MACE-MPA-0 (machine-learned potential) gives La2CrNiO6 in Fm-3m (remark: without LO-TO splitting) a highest optical phonon frequency at Γ of 593 1/cm.
PBEsol gives delta-WN in P-6m2 (-1% biaxial strain in the (11-20) plane) (remark: without LO-TO splitting) a highest optical phonon frequency at Γ of 502 1/cm.
PET-MAD-S 1.6 (machine-learned potential) predicts that Zr2N2O in I4/mmm, no. 139 (at a pressure of 4.5 GPa) (remark: without LO-TO splitting) has a highest optical phonon frequency at Γ of 773 1/cm.
PET-OMat-S (machine-learned potential) predicts that ZnSiN2 in P3m1, no. 156 (ε_biax = -1.2% in the (0001) plane) (remark: without LO-TO splitting) has a highest optical phonon frequency at Γ of 988 1/cm.
PBE gives Cd3S2Te in P3m1, no. 156 (ε_biax = -1% in the (0001) plane) (remark: without LO-TO splitting) a highest optical phonon frequency at Γ of 275 1/cm.
PBEsol gives PtAgCuAl in Pmmm, no. 47 (remark: without LO-TO splitting) a highest optical phonon frequency at Γ of 256 1/cm.
PBE gives Ba2PbP2 in P-4m2, no. 115 (remark: without LO-TO splitting) a highest optical phonon frequency at Γ of 186 1/cm.
PBE predicts that LiPd2Cd in Fm-3m (remark: without LO-TO splitting) has a highest optical phonon frequency at Γ of 328 1/cm.
LDA predicts that LiHgP in F-43m, no. 216 (ε_biax = +1% in the (111) plane) (remark: doubtful: the k-mesh, or the interpolation on it, may be too coarse; without LO-TO splitting) has a highest optical phonon frequency at Γ of 271 1/cm.
r²SCAN predicts that Hg4SeTe3 in P-4m2, no. 115 (remark: without LO-TO splitting) has a highest optical phonon frequency at Γ of 147 1/cm.
MACE-MPA-0 (machine-learned potential) gives BaSnZrTiO6 in F-43m, no. 216 (remark: without LO-TO splitting) a highest optical phonon frequency at Γ of 773 1/cm.
PBE gives CaFCl in P63/mmc, no. 194 (ε_biax = +1% in the (11-20) plane) (remark: without LO-TO splitting) a highest optical phonon frequency at Γ of 321 1/cm.